DFT results

Crystal  Method  r(Hf–I) of the reacting bond in the first reactant [Å]  Mayer bond order of the reacting Hf-I bond in the first reactant  Atomic charge of Hf in the first reactant from Hirshfeld population analysis [e]  R_Si–Cl (reacting bond in reactant 2) [Å]  Si-Cl Mayer BO (reacting bond, reactant 2)  Hirshfeld charge on Si in the second reactant [e]
the gas-phase ligand exchange HfI4 + SiCl4 → HfClI3 + SiCl3I  ωB97X-D3(BJ)  2.64  1.26  0.39  2.02  1.25  0.34